First-principles data

Mg4Rh3 (space group I4/mmm) / r2SCAN meta-GGA / per-atom electron population of the occupied Rh(4d) states 8.9 / occupied Rh 4d band center relative to the Fermi level -1.78 eV
YMgIr2Ga2 (space group P-3m1) / r2SCAN meta-GGA / Ir–Ga nearest-neighbor distance 2.51 Å / Mg–Ir nearest-neighbor distance 2.75 Å / Y–Ga nearest-neighbor distance 3.09 Å
Zr2Te (space group C2/m) / r²SCAN+rVV10 / C46 -1.2 GPa
Nb6Mn5Fe (space group Immm) / r2SCAN meta-GGA / per-atom electron population of the occupied Nb(4d) states 4.3 / occupied Nb 4d band center relative to the Fermi level -2.76 eV / per-atom electron population of the occupied Mn(3d) states 5.9 / occupied Mn 3d band center relative to the Fermi level -1.90 eV / per-atom electron population of the occupied Fe(3d) states 6.8 / occupied Fe 3d band center relative to the Fermi level -2.16 eV
PbFeIn2O6 (space group R3) / r²SCAN+U / mean Bader charge on lead atoms 1.68 e / mean Bader charge on iron atoms 1.90 e / mean Bader charge on indium atoms 1.95 e / mean Bader charge on oxygen atoms -1.25 e
La2Sc2CSb2 (space group I4/mmm) / r2SCAN meta-GGA / La atomic magnetic moment μ(La) 0.09 μB / Sc atomic magnetic moment μ(Sc) 0.12 μB
Ba2Co2P2N (space group C2/m) / r2SCAN meta-GGA / EFG V_zz (Ba) 1.43 ×10²¹ V/m² / Ba-site field-gradient asymmetry parameter 0.63 / unsigned quadrupole coupling constant (QCC) of Ba 8.18 MHz / frequency of the uppermost Ba NQR line 4.35 MHz / EFG V_zz (Co) -4.99 ×10²¹ V/m² / Co-site field-gradient asymmetry parameter 0.52
Na4Mn2(P2O7)F6 (space group P2/c) / r²SCAN+U / per-atom electron population of the occupied F(2p) states 5.7 / DOS-weighted average of E − E_VBM over occupied F 2p states -3.88 eV
NdCo2B2 (space group P2_1/c) / r2SCAN meta-GGA / per-atom electron population of the occupied Nd(5d) states 2.1 / occupied Nd 5d band center relative to the Fermi level -2.93 eV / per-atom electron population of the occupied Co(3d) states 7.8 / occupied Co 3d band center relative to the Fermi level -1.92 eV / per-atom electron population of the occupied B(2p) states 2.6 / occupied B 2p band center relative to the Fermi level -3.36 eV
YbV4O8 (space group P2_1/c) / HSE06 hybrid DFT / calculated E_gap 1.43 eV
CsRb2SiF7 (space group P4/mbm) / r2SCAN meta-GGA / slope of E_g versus pressure 153 meV/GPa / calculated band-gap deformation potential dE_g/d ln V -4.66 eV / calculated rate of change of the minimum vertical gap with the natural logarithm of volume -4.66 eV / incompressibility K 30.5 GPa
Ag4Cu3F10 (space group Immm) / r²SCAN+U / V/N 13.0 A^3/atom
Mg2GeO4 (space group Pnma) / r2SCAN meta-GGA / electron effective mass along the c axis 0.37 mₑ / electron effective mass along [010] 0.41 mₑ / effective electron mass in the a direction 0.44 mₑ
Ga2TeSeS (space group Cc) / r²SCAN+rVV10 / shear modulus G 21.1 GPa / Young's modulus E 52.1 GPa / Poisson ratio (ν) 0.24 / crystal density 4.77 g/cm3 / incompressibility K 32.2 GPa / universal elastic anisotropy index 0.36
SrPd3Ga4 (space group P4/mmm) / r2SCAN meta-GGA / mean Bader charge on strontium atoms 1.41 e / mean Bader charge on palladium atoms -0.95 e / mean Bader charge on gallium atoms 0.36 e
V2Rh3Pt3 (space group P-6m2) / r2SCAN meta-GGA / L* 87 / redness (a*) -1 / color parameter b* -1 / CIELAB chroma C* 1
Y8GaSb3Te4 (space group R-3m) / r²SCAN+rVV10 / B_0 64 GPa
Sc3Pd2Al9 (space group Immm) / r2SCAN meta-GGA / imaginary dielectric function ε_2 (interband only) at 3 eV 17 / imaginary dielectric function ε_2 (interband only) at 5 eV 9.0
Y5Co2Te2 (space group Cmcm) / r²SCAN+rVV10 / Y 4d projected DOS at the Fermi level (states/eV per Y atom) 0.80 / Co 3d projected DOS at the Fermi level (states/eV per Co atom) 0.49 / Te 5s projected DOS at the Fermi level (states/eV per Te atom) 0.009 / Te 5p projected DOS at the Fermi level (states/eV per Te atom) 0.075
PbMoP2O8 (space group C2/c) / r²SCAN+U / energy above the convex hull 0.0 meV atom⁻¹ / crystal density 5.03 g/cm3 / spin-orbit-corrected formation energy per atom -2.254 eV per atom
NiTeSe3 (space group C2/m) / r2SCAN meta-GGA / width of the hyperbolic region 0.00 eV / average interband dielectric loss factor ε″ over the 800–2500 nm band 36
La4ScGa5 (space group P4/mmm) / r2SCAN meta-GGA / density of states at the Fermi energy 0.45 per eV per atom
CoNi2Ga4 (space group I4/mmm) / r2SCAN meta-GGA / unsigned quadrupole coupling constant (QCC) of Ni 3.01 MHz / frequency of the uppermost Ni NQR line 1.69 MHz / EFG V_zz (Ga) 8.37 ×10²¹ V/m² / Ga-site field-gradient asymmetry parameter 0.26 / unsigned quadrupole coupling constant (QCC) of Ga 34.6 MHz / frequency of the uppermost Ga NQR line 17.5 MHz
La10In3Te3 (space group P-62m) / r2SCAN meta-GGA / saturation magnetization 0.041 T / spin polarisation at the Fermi level 12 %